## Se65Ge18Te9Sb8 glass
r2SCAN with HSE06's shift results
remark: a learned potential made the glass; this method failed a lab check: Tauc gap, between like materials
calculated optical band gap (Tauc): 1.51 eV

## amorphous Hf22.7Lu18.6O29.3N29.3
r2SCAN with HSE06's shift results
remark: a learned potential made the glass
calculated optical band gap (Tauc): 3.03 eV
RI at 633 nm: 2.405